First-principles data

[PET-OMAD-S (machine-learned potential)] SnGeSi4 (#156): B0 = 72 GPa